When a (001)-stacked superlattice of perovskite-structured SrTiO<sub>3</sub> and CaZrO<sub>3</sub> (1 and 1 cation planes in turn, stress-free, space group Pc, pseudocubic axes a ≤ b) is calculated with r2SCAN+rVV10 (remark: not checked against measurements; the cell is polar, so this may be a frozen ferroelectric's response; omits the quantum motion that keeps real SrTiO3 non-polar), the polarization P from ionic displacements and formal charges is 20.2 μC/cm².
When anatase TiO2 with 2 Y for Ti and 1 O vacancy in 12 formula units (lowest arrangement found, stress-free, space group P1, the ideal anatase cell's axes a ≤ b) is calculated with LDA (remark: not checked against measurements; the cell is polar, so this may be a frozen ferroelectric's response; includes local shifts around the defects), the polarization P from ionic displacements and formal charges is 1.2 μC/cm².
When perovskite SrTiO<sub>3</sub>:Ca (4 Ca_Sr per 8 f.u.) (one quasi-random cell, (110) film clamped to the lattice of SrRuO3, space group Pm, pseudocubic axes a ≤ b) is calculated with LDA (remark: not checked against measurements; the perovskite cell's tilts and polarity may come from its cation order; functionals give different space groups; for one orientation of the dopants; the cell is polar, so this may be a frozen ferroelectric's response; omits the quantum motion that keeps real SrTiO3 non-polar; includes local shifts around the defects), the polarization P from ionic displacements and formal charges is 26.4 μC/cm².
We ran r2SCAN+rVV10 on perovskite SrTiO<sub>3</sub>:Ba (2 Ba_Sr per 8 f.u.) (a single stress-free quasirandom cell with Cm symmetry, pseudocubic lattice constants a ≤ b ≤ c) (remark: not checked against measurements; the cell is polar, so this may be a frozen ferroelectric's response; omits the quantum motion that keeps real SrTiO3 non-polar; includes local shifts around the defects) and found that its polarization P from ionic displacements and formal charges is 14.0 μC/cm².
We ran r2SCAN+rVV10 on rutile TiO<sub>2</sub> with 2 Ti replaced by La and 1 by Mo in a supercell of 8 formula units (most stable configuration found, cell and ions fully relaxed, P1 symmetry, ideal rutile axes (a ≤ b)) (remark: not checked against measurements; the rutile cell is partly reconstructed; the cell is polar, so this may be a frozen ferroelectric's response; undoped rutile TiO2 comes out much too soft; includes local shifts around the defects) and found that its polarization P from ionic displacements and formal charges is 32.9 μC/cm².
We ran GGA-PBEsol on perovskite SrTiO<sub>3</sub>:Ba (1 Ba_Sr per 4 f.u.) ((001) film at +1% biaxial strain, space group Pmm2, pseudocubic axes a ≤ b) (remark: not checked against measurements; for one orientation of the dopants; the cell is polar, so this may be a frozen ferroelectric's response; its symmetry isn't settled; omits the quantum motion that keeps real SrTiO3 non-polar; includes local shifts around the defects) and found that its polarization P from ionic displacements and formal charges is 21.7 μC/cm².
When Ruddlesden-Popper-type Sr<sub>2</sub>TiO<sub>4</sub> with lead substituting for 1 of the strontium atoms in 4 formula units (stress-free, space group Cm, the ideal Ruddlesden-Popper cell's axes a ≤ b) is calculated with GGA-PBEsol (remark: not checked against measurements; the cell is polar, so this may be a frozen ferroelectric's response; includes local shifts around the defects), the polarization P from ionic displacements and formal charges is 4.4 μC/cm².
When PbTiO<sub>3</sub> perovskite (epitaxial (001) film, -1% in-plane biaxial strain, P4mm symmetry, axes a<sub>pc</sub> ≤ b<sub>pc</sub>) is calculated with LDA (remark: not checked against measurements; functionals give different space groups; the cell is polar, so this may be a frozen ferroelectric's response), the polarization P from ionic displacements and formal charges is 47.2 μC/cm².
When rutile TiO2 with 1 Gd for Ti and 1 interstitial H in 8 formula units (lowest arrangement found, stress-free, space group P1, the ideal rutile cell's axes a ≤ b) is calculated with LDA (remark: not checked against measurements; the cell is polar, so this may be a frozen ferroelectric's response; undoped rutile TiO2 comes out much too soft; includes local shifts around the defects), the polarization P from ionic displacements and formal charges is 17.2 μC/cm².
We ran GGA-PBEsol on rutile TiO2 with 2 Ga for Ti and 1 W for Ti in 8 formula units (lowest arrangement found, stress-free, space group C2, the ideal rutile cell's axes a ≤ b) (remark: not checked against measurements; functionals disagree on whether it's polar; the cell is polar, so this may be a frozen ferroelectric's response; undoped rutile TiO2 comes out much too soft; includes local shifts around the defects) and found that its polarization P from ionic displacements and formal charges is 6.4 μC/cm².
We ran GGA-PBEsol on rutile-phase TiO<sub>2</sub> containing 2 Al in place of Ti and 1 vacant O site per 16 formula units (lowest arrangement found, (100) film at -2% biaxial strain, space group Cm, the ideal rutile cell's axes) (remark: not checked against measurements; the rutile cell can't hold a distortion that may lower it; the cell is polar, so this may be a frozen ferroelectric's response; undoped rutile TiO2 comes out much too soft; includes local shifts around the defects) and found that its polarization P from ionic displacements and formal charges is 8.1 μC/cm².
We ran GGA-PBEsol on perovskite SrTiO<sub>3</sub>:Ca (4 Ca_Sr per 8 f.u.) ((110)-oriented film, 0% biaxial epitaxial strain, one SQS supercell, Pm symmetry, a<sub>pc</sub> ≤ b<sub>pc</sub>) (remark: not checked against measurements; the perovskite cell's tilts and polarity may come from its cation order; for one orientation of the dopants; the cell is polar, so this may be a frozen ferroelectric's response; omits the quantum motion that keeps real SrTiO3 non-polar; includes local shifts around the defects) and found that its polarization P from ionic displacements and formal charges is 28.4 μC/cm².